Simulation summary

r2SCAN gives trigonal Cr<sub>2</sub>Tl<sub>3</sub>KO<sub>8</sub> in P-3m1 a mean Bader basin volume (K) of 18.6 Å³, a mean Bader basin volume (Tl) of 28.8 Å³, a mean Bader basin volume (Cr) of 7.1 Å³ and a mean Bader basin volume (O) of 16.2 Å³.
r2SCAN predicts that hexagonal Co<sub>3</sub>Ti<sub>2</sub>Si in P6<sub>3</sub>/mmc has a mean Bader basin volume (Ti) of 9.7 Å³, a mean Bader basin volume (Co) of 13.3 Å³ and a mean Bader basin volume (Si) of 12.9 Å³.
r2SCAN gives monoclinic Al<sub>3</sub>Ni<sub>7</sub> in C2/m a mean Bader basin volume (Ni) of 13.6 Å³ and a mean Bader basin volume (Al) of 5.2 Å³.
r2SCAN+rVV10 predicts that monoclinic UCs<sub>2</sub>S<sub>2</sub>Cl<sub>4</sub> in C2/m has a mean Bader basin volume (Cs) of 36.3 Å³, a mean Bader basin volume (U) of 17.1 Å³, a mean Bader basin volume (S) of 32.6 Å³ and a mean Bader basin volume (Cl) of 30.7 Å³.
r2SCAN+rVV10 gives monoclinic PtS<sub>2</sub>Cl<sub>8</sub> in P2<sub>1</sub>/c a mean Bader basin volume (Pt) of 14.9 Å³, a mean Bader basin volume (S) of 16.5 Å³ and a mean Bader basin volume (Cl) of 27.4 Å³.
r2SCAN+rVV10 predicts that triclinic C<sub>14</sub>H<sub>4</sub>N<sub>4</sub>F<sub>6</sub> in P-1 has a mean Bader basin volume (C) of 8.0 Å³, a mean Bader basin volume (H) of 5.8 Å³, a mean Bader basin volume (N) of 15.9 Å³ and a mean Bader basin volume (F) of 15.2 Å³.
r2SCAN+U gives trigonal AlCu<sub>2</sub>Ba<sub>2</sub>F<sub>11</sub> in P3<sub>2</sub> a mean Bader basin volume (Ba) of 23.5 Å³, a mean Bader basin volume (Cu) of 9.5 Å³, a mean Bader basin volume (Al) of 3.0 Å³ and a mean Bader basin volume (F) of 13.4 Å³.
r2SCAN gives tetragonal In<sub>3</sub>Rh<sub>4</sub>Zr in I4/mmm a mean Bader basin volume (Zr) of 12.6 Å³, a mean Bader basin volume (Rh) of 18.6 Å³ and a mean Bader basin volume (In) of 15.4 Å³.
r2SCAN gives tetragonal AuRh<sub>2</sub>Ta<sub>2</sub> in P4/mbm a mean Bader basin volume (Ta) of 13.4 Å³, a mean Bader basin volume (Rh) of 17.4 Å³ and a mean Bader basin volume (Au) of 20.7 Å³.
r2SCAN+rVV10 predicts that LiBa$_{2}$GeH in P2$_{1}$/m has a mean Bader basin volume (Li) of 4.0 Å³, a mean Bader basin volume (Ba) of 30.8 Å³, a mean Bader basin volume (Ge) of 47.0 Å³ and a mean Bader basin volume (H) of 16.1 Å³.
r2SCAN predicts that tetragonal InPd<sub>9</sub>Y<sub>2</sub> in P4/mmm has a mean Bader basin volume (Y) of 13.1 Å³, a mean Bader basin volume (Pd) of 17.8 Å³ and a mean Bader basin volume (In) of 14.8 Å³.
r2SCAN gives post-perovskite sodium zinc fluoride a mean Bader basin volume (Na) of 7.8 Å³, a mean Bader basin volume (Zn) of 8.5 Å³ and a mean Bader basin volume (F) of 13.3 Å³.
r2SCAN gives trigonal HfAgNaF<sub>6</sub> in P-31c a mean Bader basin volume (Na) of 8.2 Å³, a mean Bader basin volume (Ag) of 21.1 Å³, a mean Bader basin volume (Hf) of 9.8 Å³ and a mean Bader basin volume (F) of 16.5 Å³.
r2SCAN predicts that K3Li(SeO3)2 in P-3m1 has a mean Bader basin volume (K) of 18.9 Å³, a mean Bader basin volume (Li) of 3.8 Å³, a mean Bader basin volume (Se) of 19.1 Å³ and a mean Bader basin volume (O) of 16.7 Å³.
r2SCAN+U gives CoP4O12 in P-1 a mean Bader basin volume (Co) of 7.4 Å³, a mean Bader basin volume (P) of 2.9 Å³ and a mean Bader basin volume (O) of 16.0 Å³.
r2SCAN predicts that orthorhombic GaPtRuMg in Pmmm has a mean Bader basin volume (Mg) of 4.8 Å³, a mean Bader basin volume (Ru) of 19.1 Å³, a mean Bader basin volume (Pt) of 21.7 Å³ and a mean Bader basin volume (Ga) of 12.0 Å³.
r2SCAN gives tetragonal In<sub>4</sub>Ni<sub>15</sub>V in P4/mmm a mean Bader basin volume (V) of 9.2 Å³, a mean Bader basin volume (Ni) of 12.0 Å³ and a mean Bader basin volume (In) of 14.0 Å³.
r2SCAN gives tetragonal ZnZr<sub>5</sub>Sb<sub>2</sub> in I4/mcm a mean Bader basin volume (Zr) of 17.9 Å³, a mean Bader basin volume (Zn) of 21.0 Å³ and a mean Bader basin volume (Sb) of 30.3 Å³.
r2SCAN predicts that tetragonal Zn<sub>2</sub>ZrCa in P4/mmm has a mean Bader basin volume (Ca) of 14.9 Å³, a mean Bader basin volume (Zr) of 17.4 Å³ and a mean Bader basin volume (Zn) of 25.6 Å³.
r2SCAN gives triclinic HgLaRb<sub>2</sub>F<sub>8</sub> in P-1 a mean Bader basin volume (Rb) of 24.8 Å³, a mean Bader basin volume (La) of 18.6 Å³, a mean Bader basin volume (Hg) of 16.7 Å³ and a mean Bader basin volume (F) of 15.4 Å³.
r2SCAN gives orthorhombic ZnIrSr<sub>3</sub> in Pmmn a mean Bader basin volume (Sr) of 24.4 Å³, a mean Bader basin volume (Ir) of 44.7 Å³ and a mean Bader basin volume (Zn) of 41.8 Å³.
r2SCAN gives cubic AlCu<sub>4</sub>Sc in F-43m a mean Bader basin volume (Sc) of 10.7 Å³, a mean Bader basin volume (Cu) of 14.2 Å³ and a mean Bader basin volume (Al) of 14.2 Å³.
r2SCAN gives orthorhombic PtTa<sub>8</sub> in Fmmm a mean Bader basin volume (Ta) of 17.0 Å³ and a mean Bader basin volume (Pt) of 22.3 Å³.
r2SCAN gives LaMg11Ni in C2/m a mean Bader basin volume (La) of 29.3 Å³, a mean Bader basin volume (Mg) of 14.9 Å³ and a mean Bader basin volume (Ni) of 68.9 Å³.